DFT results

Crystal; Symmetry; Method; Calculated electronic band gap [eV]
BaRaPb2F8; P4/mmm; HSE06; 5.28